[PET-OMat-S (machine-learned potential)] TaW2MoP4 in Amm2, no. 38: bulk modulus = 213 GPa
[r2SCAN] WTiS4 in Imma (remark: doubtful: the average over energy may be far from the value at the Fermi level itself, and can even change the other way): density of states within about 0.4 eV of the Fermi level = 0.477 states/eV per atom